Simulation summary

## OH-terminated monoclinic HfO2(-111) (2.3 terminal and 2.3 bridging OH nm⁻²), reaction Ru(dmbd)(CO)3 → Ru(dmbd)(CO)2* + CO (Ru(dmbd)(CO)3 = tricarbonyl(2,3-dimethylbutadiene)ruthenium), 1.31 nm² supercell, gas pressure 10 Pa
transition-state theory on ωB97M-V//r2SCAN+rVV10 results
remark: r2SCAN+rVV10 missed its lab check on sticking probabilities; with estimated vibrations
log10 of the net turnover frequency in s⁻¹ at 150 °C, neglecting competing reactions: -6.2
log10 of the net turnover frequency in s⁻¹ at 250 °C, neglecting competing reactions: -5.3
log10 of the net turnover frequency in s⁻¹ at 350 °C, neglecting competing reactions: -4.6
log10 of the net turnover frequency in s⁻¹ at 450 °C, neglecting competing reactions: -4.2

## clean TiN(100), reaction Ru(PhEt)(Et-chd) → Ru(PhEt)* + Et-chd* (Ru(PhEt)(Et-chd) = (1-ethyl-1,4-cyclohexadiene)(ethylbenzene)ruthenium) at a full inhibitor layer of trimethoxy(propyl)silane (bound by Si(nPr)(OMe)3 → SiC5H13O2* + CH3O*; 1.7 per nm²), less one molecule per cell,, 1.78 nm² supercell, gas pressure 10 Pa
transition-state theory on rev-vdW-DF2//r2SCAN+rVV10 results
remark: not checked against measurements; a by-product's leaving isn't counted; from a constrained structure, not a true saddle; the top may be a constrained point on the way into the layer; with estimated vibrations
log10 of the net turnover frequency in s⁻¹ at 150 °C, neglecting competing reactions: -5.0
log10 of the net turnover frequency in s⁻¹ at 250 °C, neglecting competing reactions: -4.3
log10 of the net turnover frequency in s⁻¹ at 350 °C, neglecting competing reactions: -3.8

## clean (0001) facet of Ru, reaction [C6H4FN]H* + Ru(EtCp)2 → [C6H4FN]Ru(EtCp)* + EtCpH (Ru(EtCp)2 = bis(ethylcyclopentadienyl)ruthenium) at a full inhibitor layer of FC6H4NH2 (bound by FC6H4NH2 → C6H5NF* + ½ H2; 2.5 per nm²), less one molecule per cell,, 1.57 nm² supercell, gas pressure 10 Pa
transition-state theory on rev-vdW-DF2//r2SCAN+rVV10 results
remark: not checked against measurements; with estimated vibrations
log10 of the net turnover frequency in s⁻¹ at 150 °C, neglecting competing reactions: -20.7
log10 of the net turnover frequency in s⁻¹ at 250 °C, neglecting competing reactions: -17.1
log10 of the net turnover frequency in s⁻¹ at 350 °C, neglecting competing reactions: -14.5